DFT results

F solute at the fcc Ir Σ3 (111)[1-10] STGB (coherent twin), solute in place of Ir, solute density per area 1.3 nm⁻² / r2SCAN / shortest F-Ir distance: 2.38 Å / Bader charge of the F solute: -0.67 e / expansion normal to the boundary, relative to the clean one: -0.02 Å